RPBE//rev-vdW-DF2 run on an adlayer of atomic N on Ni-terminated δ-Ni2Si(100) (axes b < a < c), 1.05 nm² cell (remark: not checked against measurements; the surface itself rearranges; at best metastable in rev-vdW-DF2; may be far too high, as forms that rebuild the surface were set aside) finished: average formation energy per adsorbate at a coverage of 11.5 nm⁻², relative to gas-phase N2 = 1.16 eV
optB88-vdW//rev-vdW-DF2 run on adlayer of SiCl on the Si-terminated (110) surface of Mo3Si, simulation cell of 1.35 nm² in the surface plane (remark: not checked against measurements; at best metastable in rev-vdW-DF2; lies above a mixture of thinner and denser layers in rev-vdW-DF2) finished: coverage-dependent average formation energy per adsorbate, θ = 10.3 nm⁻², relative to SiH4, HCl and H2 in the gas phase = -1.01 eV, coverage-dependent average formation energy per adsorbate, θ = 11.1 nm⁻², relative to SiH4, HCl and H2 in the gas phase = -0.86 eV
RPBE//rev-vdW-DF2 run on SiCl adsorbed on Ir(111), simulation cell of 1.03 nm² in the surface plane (remark: at best metastable in rev-vdW-DF2) finished: coverage-dependent average formation energy per adsorbate, θ = 10.7 nm⁻², relative to SiH4, HCl and H2 in the gas phase = -1.29 eV
rev-vdW-DF2 run on N/C54-TiSi2(131) (atomic adlayer, Si/Ti-terminated surface, a < b < c), simulation cell of 1.11 nm² in the surface plane (remark: not checked against measurements) finished: average formation energy per adsorbate at a coverage of 0.9 nm⁻², relative to gas-phase N2 = -1.63 eV, average formation energy per adsorbate at a coverage of 3.6 nm⁻², relative to gas-phase N2 = -1.43 eV
optB88-vdW//rev-vdW-DF2 run on OH adlayer on the Si/Ti-terminated Ti5Si3(0001) surface, simulation cell of 1.44 nm² in the surface plane (remark: not checked against measurements) finished: adsorbate formation energy averaged over the layer, 2.1 nm⁻², with chemical potentials set by H2O(g) and H2(g) = -2.38 eV
RPBE//rev-vdW-DF2 run on Al3Ta(110)-Al surface carrying an atomic F adlayer, simulation cell of 1.4 nm² in the surface plane (remark: not checked against measurements; the surface itself rearranges; at best metastable in rev-vdW-DF2; lies above a mixture of thinner and denser layers in rev-vdW-DF2; may be far too high, as forms that rebuild the surface were set aside) finished: average formation energy per adsorbate at a coverage of 17.2 nm⁻², relative to gas-phase F2 = -3.87 eV
optB88-vdW//rev-vdW-DF2 run on adlayer of SiH on the Si-terminated (111) surface of NiSi2, simulation cell of 1.15 nm² in the surface plane (remark: not checked against measurements; at best metastable in rev-vdW-DF2) finished: adsorbate formation energy averaged over the layer, 11.3 nm⁻², with chemical potentials set by SiH4(g) and H2(g) = -0.09 eV
RPBE//rev-vdW-DF2 run on CH3C adsorbed on Ru(10-15), simulation cell of 1.35 nm² in the surface plane finished: adsorbate formation energy averaged over the layer, 10.3 nm⁻², with chemical potentials set by CH4(g) and H2(g) = 2.42 eV, adsorbate formation energy averaged over the layer, 11.1 nm⁻², with chemical potentials set by CH4(g) and H2(g) = 2.59 eV, adsorbate formation energy averaged over the layer, 11.8 nm⁻², with chemical potentials set by CH4(g) and H2(g) = 2.81 eV
r2SCAN+rVV10//rev-vdW-DF2 run on adsorbed SiH on the Ru/Si-terminated (110) surface of CsCl-type RuSi, simulation cell of 0.97 nm² in the surface plane (remark: not checked against measurements; the surface itself rearranges) finished: adsorbate formation energy averaged over the layer, 6.2 nm⁻², with chemical potentials set by SiH4(g) and H2(g) = -0.72 eV, adsorbate formation energy averaged over the layer, 10.3 nm⁻², with chemical potentials set by SiH4(g) and H2(g) = -0.51 eV, adsorbate formation energy averaged over the layer, 12.3 nm⁻², with chemical potentials set by SiH4(g) and H2(g) = -0.37 eV, adsorbate formation energy averaged over the layer, 14.4 nm⁻², with chemical potentials set by SiH4(g) and H2(g) = -0.28 eV, adsorbate formation energy averaged over the layer, 16.5 nm⁻², with chemical potentials set by SiH4(g) and H2(g) = -0.10 eV
rev-vdW-DF2 run on TaSi2(10-12)-Si surface carrying an atomic C adlayer, simulation cell of 1.53 nm² in the surface plane (remark: not checked against measurements; the surface itself rearranges) finished: adsorbate formation energy averaged over the layer, 0.7 nm⁻², with chemical potentials set by CH4(g) and H2(g) = 1.87 eV, adsorbate formation energy averaged over the layer, 2.0 nm⁻², with chemical potentials set by CH4(g) and H2(g) = 1.83 eV, adsorbate formation energy averaged over the layer, 3.9 nm⁻², with chemical potentials set by CH4(g) and H2(g) = 1.86 eV, adsorbate formation energy averaged over the layer, 5.9 nm⁻², with chemical potentials set by CH4(g) and H2(g) = 1.93 eV, adsorbate formation energy averaged over the layer, 10.5 nm⁻², with chemical potentials set by CH4(g) and H2(g) = 2.10 eV
RPBE//rev-vdW-DF2 run on adlayer of TiCp on N/Ti-terminated TiN(100), simulation cell of 1.34 nm² in the surface plane (remark: not checked against measurements; lies above a mixture of thinner and denser layers in rev-vdW-DF2) finished: average formation energy per adsorbed species at 1.5 per square nanometre, referred to solid titanium and the gases CH4 and H2 = 6.10 eV
RPBE//rev-vdW-DF2 run on SiH adsorbed on Mo(110), simulation cell of 1.12 nm² in the surface plane finished: adsorbate formation energy averaged over the layer, 14.3 nm⁻², with chemical potentials set by SiH4(g) and H2(g) = -0.64 eV
RPBE//rev-vdW-DF2 run on adlayer of EtCp on Rh(111), simulation cell of 1.01 nm² in the surface plane (remark: not checked against measurements; a forced packing, past saturation) finished: adsorbate formation energy averaged over the layer, 4.0 nm⁻², with chemical potentials set by CH4(g) and H2(g) = 8.90 eV
rev-vdW-DF2 run on Co(ads) on CoSi2(110), mixed Co–Si termination, simulation cell of 1.21 nm² in the surface plane (remark: not checked against measurements; lies above a mixture of thinner and denser layers in rev-vdW-DF2; may be far too high, as forms that rebuild the surface were set aside) finished: average formation energy per adsorbate at a coverage of 17.3 nm⁻², relative to bulk Co = 0.23 eV
r2SCAN+rVV10//rev-vdW-DF2 run on an adlayer of Me-amd on Al/Co-terminated CoAl(110), 0.91 nm² cell, Me-amd: N,N'-dimethylacetamidinate (remark: not checked against measurements; the slab's lower magnetic state isn't used) finished: coverage-dependent average formation energy per adsorbate, θ = 1.1 nm⁻², relative to CH4, NH3 and H2 in the gas phase = 3.19 eV, coverage-dependent average formation energy per adsorbate, θ = 2.2 nm⁻², relative to CH4, NH3 and H2 in the gas phase = 3.22 eV, coverage-dependent average formation energy per adsorbate, θ = 3.3 nm⁻², relative to CH4, NH3 and H2 in the gas phase = 3.57 eV, coverage-dependent average formation energy per adsorbate, θ = 4.4 nm⁻², relative to CH4, NH3 and H2 in the gas phase = 4.13 eV
optB88-vdW//rev-vdW-DF2 run on an adlayer of C2H5 on Ni(111), 0.85 nm² cell (remark: not checked against measurements) finished: adsorbate formation energy averaged over the layer, 8.3 nm⁻², with chemical potentials set by CH4(g) and H2(g) = 1.56 eV
RPBE//rev-vdW-DF2 run on an adlayer of atomic Cl on Ni/Si-terminated NiSi(010) (axes b < a < c), 1.16 nm² cell (remark: not checked against measurements; the surface itself rearranges; at best metastable in rev-vdW-DF2) finished: average formation energy per adsorbate at a coverage of 12.1 nm⁻², relative to gas-phase Cl2 = -0.85 eV
RPBE//rev-vdW-DF2 run on CN-covered Al-terminated θ-CuAl2(001), simulation cell of 1.46 nm² in the surface plane (remark: not checked against measurements; the surface itself rearranges; lies above a mixture of thinner and denser layers in rev-vdW-DF2) finished: coverage-dependent average formation energy per adsorbate, θ = 5.5 nm⁻², relative to CH4, NH3 and H2 in the gas phase = 2.76 eV, coverage-dependent average formation energy per adsorbate, θ = 8.2 nm⁻², relative to CH4, NH3 and H2 in the gas phase = 3.01 eV
rev-vdW-DF2 run on atomic H adlayer on Al/Ni-terminated NiAl(110), simulation cell of 0.94 nm² in the surface plane (remark: not checked against measurements; the surface itself rearranges) finished: average formation energy per adsorbate at a coverage of 21.3 nm⁻², relative to gas-phase H2 = 0.01 eV, average formation energy per adsorbate at a coverage of 23.4 nm⁻², relative to gas-phase H2 = 0.06 eV
r2SCAN+rVV10//rev-vdW-DF2 run on adlayer of atomic C on Al-terminated γ-TiAl(110), simulation cell of 1.37 nm² in the surface plane (remark: not checked against measurements; the slab's lower magnetic state isn't used) finished: adsorbate formation energy averaged over the layer, 0.7 nm⁻², with chemical potentials set by CH4(g) and H2(g) = 1.34 eV
RPBE//rev-vdW-DF2 run on adlayer of OH on the Al-terminated (110) surface of Al3Ti, simulation cell of 1.4 nm² in the surface plane (remark: not checked against measurements; the surface itself rearranges; lies above a mixture of thinner and denser layers in rev-vdW-DF2) finished: adsorbate formation energy averaged over the layer, 6.4 nm⁻², with chemical potentials set by H2O(g) and H2(g) = -0.94 eV, adsorbate formation energy averaged over the layer, 8.6 nm⁻², with chemical potentials set by H2O(g) and H2(g) = -0.97 eV
r2SCAN+rVV10//rev-vdW-DF2 run on adlayer of Cp on Si-terminated tetragonal MoSi2(112), simulation cell of 1.24 nm² in the surface plane (remark: not checked against measurements; the surface itself rearranges; a forced packing, past saturation) finished: adsorbate formation energy averaged over the layer, 5.6 nm⁻², with chemical potentials set by CH4(g) and H2(g) = 6.70 eV
optB88-vdW//rev-vdW-DF2 run on layer of surface-bound SiH on (021)-oriented ZrSi2 with silicon termination (unit cell with c < a < b), simulation cell of 0.92 nm² in the surface plane (remark: not checked against measurements; lies above a mixture of thinner and denser layers in rev-vdW-DF2) finished: adsorbate formation energy averaged over the layer, 4.4 nm⁻², with chemical potentials set by SiH4(g) and H2(g) = -0.42 eV
rev-vdW-DF2 run on an adlayer of SiH on Co/Si-terminated CoSi(100), 1.17 nm² cell (remark: not checked against measurements; a forced packing, past saturation) finished: adsorbate formation energy averaged over the layer, 15.4 nm⁻², with chemical potentials set by SiH4(g) and H2(g) = -0.14 eV
r2SCAN+rVV10//rev-vdW-DF2 run on an adlayer of Cp on Sc/Si-terminated ScSi(010) (axes c < a < b), 1.6 nm² cell (remark: not checked against measurements; at best metastable in rev-vdW-DF2; a forced packing, past saturation) finished: adsorbate formation energy averaged over the layer, 6.9 nm⁻², with chemical potentials set by CH4(g) and H2(g) = 6.90 eV
rev-vdW-DF2 run on ethylcyclopentadienyl adlayer on the mixed Al/Ir-terminated IrAl(110) surface, simulation cell of 1.79 nm² in the surface plane (remark: not checked against measurements; a forced packing, past saturation) finished: adsorbate formation energy averaged over the layer, 4.5 nm⁻², with chemical potentials set by CH4(g) and H2(g) = 6.83 eV
rev-vdW-DF2 run on NH adsorbed on Cu(111), simulation cell of 0.9 nm² in the surface plane (remark: at best metastable in rev-vdW-DF2) finished: adsorbate formation energy averaged over the layer, 15.5 nm⁻², with chemical potentials set by NH3(g) and H2(g) = 2.23 eV
RPBE//rev-vdW-DF2 run on layer of adsorbed CN on Si-terminated HfSi(210) (lattice parameters b < c < a), simulation cell of 1.07 nm² in the surface plane (remark: not checked against measurements; at best metastable in rev-vdW-DF2) finished: coverage-dependent average formation energy per adsorbate, θ = 7.5 nm⁻², relative to CH4, NH3 and H2 in the gas phase = 3.03 eV
RPBE//rev-vdW-DF2 run on RuAl(100)-Al surface carrying an atomic Ru adlayer, simulation cell of 1.07 nm² in the surface plane (remark: not checked against measurements) finished: average formation energy per adsorbate at a coverage of 0.9 nm⁻², relative to bulk Ru = 1.11 eV
r2SCAN+rVV10//rev-vdW-DF2 run on atomic N adsorbed on Si-terminated RhSi(011) (MnP structure type, axes b < a < c), simulation cell of 1.58 nm² in the surface plane (remark: not checked against measurements; the surface itself rearranges; may be too high, as it was run without spin) finished: average formation energy per adsorbate at a coverage of 10.1 nm⁻², relative to gas-phase N2 = 0.43 eV
optB88-vdW//rev-vdW-DF2 run on an adlayer of acac on Al/Rh-terminated RhAl(110), 1.77 nm² cell, acac: acetylacetonate (remark: not checked against measurements) finished: coverage-dependent average formation energy per adsorbate, θ = 4.0 nm⁻², relative to CH4, H2O and H2 in the gas phase = 4.14 eV, coverage-dependent average formation energy per adsorbate, θ = 4.5 nm⁻², relative to CH4, H2O and H2 in the gas phase = 4.26 eV
optB88-vdW//rev-vdW-DF2 run on adlayer of NH2 on Si-terminated PtSi(011) (axes b < a < c), simulation cell of 1.58 nm² in the surface plane (remark: not checked against measurements; the surface itself rearranges) finished: adsorbate formation energy averaged over the layer, 10.1 nm⁻², with chemical potentials set by NH3(g) and H2(g) = -0.71 eV